DFT results

r2SCAN on HSE06 geometries predicts that the (N_{i} + Al_{Ga}) complex in gallium nitride (GaN) (charge +2, spin 1/2, about C1 symmetry, nucleus: Ga with 4 N at 1.89 to 2.06 Å, 2.84 Å from the atom with the most spin) has an e²qQ/h for ⁶⁹Ga of 63.9 MHz and a N↑ − N↓ in the atom's Voronoi cell of 0.041 electrons.
DFT (PBEsol) gives ZrO2:(Lu,Nb) in the polar Pca2₁ phase, on 3.12% and 3.12% of cation sites respectively (fully relaxed, single Zr30LuNbO64 SQS) (remark: not checked against measurements) a Hill-averaged bulk modulus of 204 GPa and a polycrystalline shear modulus in the Hill approximation of 102 GPa.
PBE0-D3(BJ)//ωB97X-D3(BJ) predicts that the gas-phase dissociative electron attachment e⁻ + MoCp(OMe)2 → Mo(OMe)2 + Cp⁻ (remark: not checked against measurements; a ground state's spin is unsure) has a thermochemical threshold at 0 K of 2.06 eV.
scalar-relativistic LDA predicts that an isolated neutral N–Ag atom pair (lowest electronic state found, relative to the separated-atom limit) (remark: not checked against measurements) has a pair potential V(r) at r = 0.15 Å of 10770.1 eV, a pair potential V(r) at r = 0.2 Å of 6297.8 eV, a pair potential V(r) at r = 0.25 Å of 3929.5 eV, a pair potential V(r) at r = 0.3 Å of 2563.9 eV, a pair potential V(r) at r = 0.35 Å of 1748.8 eV and a pair potential V(r) at r = 0.4 Å of 1242.9 eV.
r2SCAN+rVV10 predicts that V_O at the 180° domain wall parallel to (100) in the polar orthorhombic Pca2₁ phase of HfO2 (same tetragonal distortion in both domains, no polar-layer offset, q = 0, defect at nonpolar parent coordinates (0.25, 0.25, 0.25), 4-coordinate O site, 51 Å² of DW per defect) (remark: not checked against measurements; the fixed cell favours places midway through a step) has a defect-to-DW binding energy (positive means attraction) of 0.045 eV.
PBEsol on r2SCAN geometries predicts that an extra Na atom in organosilicate low-k glass (SiCOH) with one methyl group bonded to each Si (q = +1, mean over supercells) (remark: not checked against measurements; the glass is a bond-switching model) has a barrier to diffuse 10 Å from its lowest-energy site of 0.76 eV.
r2SCAN on HSE06 geometries predicts that the (Fe_{i} + Sn_{Si}) complex in silicon (Si) (charge +1, spin 3/2, about C2v symmetry, nucleus: Si with 4 Si at 2.33 to 2.36 Å, 4.8 Å from the atom with the most spin, mean of 2 alike) has a N↑ − N↓ in the atom's Voronoi cell of 0.017 electrons.
r2SCAN+rVV10 gives benzene adsorbed on bare NiSi(010), in the setting Pnma, whose b is the shortest axis (coverage 0.89 × 10¹⁴ cm⁻², molecular state) (remark: not checked against measurements; the thin slab distorts; the surface is metastable, as it has a lower form) an adsorption energy E_ads (negative = exothermic) of -1.53 eV.
DFT (PBEsol) gives tetragonal (P42/nmc) ZrO2 with Gd on 3.12% of the cation sites and Ta on 3.12% of the cation sites (stress-free, one quasi-random Zr30GdTaO64 cell) (remark: the same calculation in r2SCAN+rVV10 missed its lab check) an E − E_Pca2_1 of 23.2 meV per formula unit.
HISS gives interstitial H near SiO2 on the (0001) and (000-1) faces of 4H-SiC (4.6 Å into the 4H-SiC from interface 1, the Si face, (0001), of 4H-SiC against SiO2, bonded to 1 C + 1 Si at charge +1, bonded to 3 Si at charge -1) (remark: one site in one model; a metastable level in HSE06; the same calculation in HSE06 missed its lab check) a (+1/0) charge transition level above the VBM of 4H-SiC of 2.67 eV.
r2SCAN ΔSCF on r2SCAN+rVV10 geometries predicts that a surface Ru atom (bonded to H and 9 Ru; level with the adsorbate-free surface's top heavy atom; one of 2 alike) beside reacted SiH2(NHtBu)2 (split into C8H21N2Si (on Ru) and H (on Ru)) on uncovered (0001) face of ruthenium (surface coverage 0.63 nm⁻²) (remark: its lab check passed, but had no case like this; other products may be lower) has a Ru 3d5/2 binding energy (referenced to the Fermi level, calibrated to one measured line) of 279.67 eV, a binding energy offset of the ruthenium 3d5/2 photoemission peak from the substrate's own peak of -0.33 eV, a Ru 3d5/2 CLS in the initial-state approximation, relative to the substrate peak of -0.25 eV and a relaxation contribution to the Ru 3d5/2 chemical shift with respect to the substrate peak of -0.08 eV.
rev-vdW-DF2 predicts that the step in which adsorbed CH2CCHCH and adsorbed O react to give adsorbed CH2CCHC and adsorbed OH on Rh(111) (remark: this method missed its lab check) has an activation energy relative to the separately adsorbed reactants of 1.33 eV.